Simulation summary

| Formula | Space group | Method | Remark | net spin moment [μ_B/atom] |
|---|---|---|---|---|
| hafnium technetium oxide Hf15TcO32 | P1 | r2SCAN | the magnetic order is undecided | 0.06 |